DFT results

Compound	Symmetry	Case	Theory	Result
SnGeS$_2$Te$_2$	-	isolated sheet	PBE	formation energy -0.11 eV per atom
tetragonal WSi2	I4/mmm	(001) surface, 3.9 Å film	PBE	density of states within about 0.2 eV of the Fermi level 1.117 states/eV per atom